Calculated properties

| Crystal | Space group | Theory | Result |
|---|---|---|---|
| Cr4Os2B | No. 227 | DFT-PBE | largest spin moment on one atom 0.000 μB |
| Ba3Ca | Fm-3m | DFT-r2SCAN | volume 58.9 Å³/atom |